Computed values

crystal	symmetry	theory	density of states within about 0.4 eV of the Fermi level [states/eV per atom]	energy relative to the P-3m1 order with 29% unlike pairs [meV/atom]
trigonal Ge2Sc2Te5	P3m1, trigonal	rev-vdW-DF2	0.244	3.257